DFT results

When In vacancy in the vicinity of the a-In<sub>2</sub>O<sub>3</sub>/a-HfO<sub>2</sub> interface (3.0 Å into the a-In<sub>2</sub>O<sub>3</sub> from interface 1) is calculated with DFT-r2SCAN (remark: one site in one model; shallow levels aren't counted; includes a wider rearrangement of the stack; a broken-symmetry spin state), the preferred charge state for a Fermi level at the valence band top of amorphous In<sub>2</sub>O<sub>3</sub> is 3 e and the defect charge state with the Fermi level at the conduction band edge of amorphous In<sub>2</sub>O<sub>3</sub> is -1 e.